{"formula": "LaAlSi", "sg": "I4_1md", "case": "neutral aluminum antisite on the lanthanum site (AlLa), 30-atom cell, from the pure elements", "xc": "PBEsol", "energy of formation [eV]": 3.91}
{"formula": "BN", "sg": "Cmc2_1", "case": "neutral boron self-interstitial (B_i), under +1% of biaxial strain in the (11-20) plane, 32-atom cell, N-rich", "xc": "LDA", "remark": "doubtful: it includes the strain energy of another functional's geometry", "energy of formation [eV]": 13.86}
{"formula": "TiHf3NbC5", "sg": "Cm", "case": "neutral Ti-on-Hf antisite (site 1 of 3), 30-atom cell, from the pure elements", "xc": "PET-OMat-S (machine-learned potential)", "energy of formation [eV]": 0.45}
{"formula": "Mo2S3Se", "sg": "P-3m1", "case": "neutral selenium-site vacancy (VSe), 36-atom cell, from the pure elements", "xc": "PET-OMat-S (machine-learned potential)", "remark": "doubtful: it includes the strain energy of another functional's geometry", "energy of formation [eV]": 2.30}
{"formula": "SrMgSe2", "sg": "R-3m", "case": "neutral magnesium-site vacancy (VMg), under -1.5% of biaxial strain in the (0001) plane ({111} on the underlying cubic axes), 28-atom cell, from the pure elements", "xc": "PBEsol", "remark": "doubtful", "energy of formation [eV]": 4.98}
{"formula": "Co2ZrSi2", "sg": "I4/mmm", "case": "neutral cobalt-site vacancy (VCo), 25-atom cell, from the pure elements", "xc": "PBEsol", "energy of formation [eV]": 1.59}
{"formula": "α-ZrSi", "case": "neutral carbon in an interstitial position (C_i), 32-atom cell, Zr-rich", "xc": "PBE", "energy of formation [eV]": 1.73}
{"formula": "Al3N2P", "sg": "P3m1", "case": "neutral aluminum-site vacancy (VAl) (site 6 of 6), 36-atom cell, from the pure elements", "xc": "r2SCAN", "energy of formation [eV]": 0.80}
{"formula": "K2Ag2SeTe", "sg": "P4mm", "case": "neutral K interstitial, 24-atom cell, from the pure elements", "xc": "PBE+D4", "remark": "doubtful: it includes the strain energy of another functional's geometry", "energy of formation [eV]": 1.94}
{"formula": "ZrSSe", "sg": "P-6m2", "case": "neutral zirconium-site vacancy (VZr) (next to 6 S), 24-atom cell, from the pure elements", "xc": "PBE+D3(BJ)", "energy of formation [eV]": 6.62}
{"formula": "W2MoS4Se2", "case": "neutral selenium antisite on the tungsten site (SeW) (next to 4 S and 2 Se) in a sheet, 27-atom cell, from the pure elements", "xc": "PBEsol", "energy of formation [eV]": 5.85}
{"formula": "TaMoS3Te", "sg": "P3m1", "case": "neutral Te-on-Mo antisite, 24-atom cell, from the pure elements", "xc": "PBE+D3(BJ)", "energy of formation [eV]": 4.19}